Computed values

Within hybrid DFT (HSE06), a H interstitial defect complexed with a Ga vacancy defect in GaN (charge +1, spin 3/2, about Cs symmetry, nucleus: Ga with 4 N at 1.93 to 1.95 Å, 1.94 Å from the atom with the most spin, mean of 2 alike) (remark: a state with opposed spins is lower; the ground state is unsure) is found to have a nuclear quadrupole coupling constant (NQCC) of gallium-69 of 12.8 MHz, an asymmetry parameter of the electric-field-gradient (EFG) tensor of 0.10, a Voronoi spin population of the atom of -0.005 electrons, a s-orbital spin population in the atom's PAW sphere of -0.006 electrons, a p contribution to the site's PAW-sphere spin magnetisation of -0.011 electrons and an atomic d spin population ρd (PAW sphere) of 0.009 electrons. Within r2SCAN on HSE06 geometries, N substituting for O in β-Ga2O3 (C2/m, No. 12) (charge +2, spin 1/2, on the O site with 3 Ga at a mean 1.91 Å, about C1 symmetry, nucleus: Ga with 5 O at 1.90 to 2.00 Å, 2.98 Å from the atom with the most spin) is found to have a nuclear quadrupole coupling constant (NQCC) of gallium-69 of 28.0 MHz and a Voronoi spin population of the atom of 0.006 electrons. Within r2SCAN on HSE06 geometries, Se on O's site in InGaZnO4 (P2/m) (Ga and Zn ordered in rows, charge +3, spin 1/2, on the O site with 1 Ga and 3 In at a mean 2.15 Å, about C1 symmetry, nucleus: Ga with 4 O at 1.81 to 1.93 Å and 1 Se at 2.63 Å, 2.63 Å from the atom with the most spin) (remark: this charge is never the stable one; the sign means little, as η is near 1) is found to have a nuclear quadrupole coupling constant (NQCC) of gallium-69 of 29.8 MHz.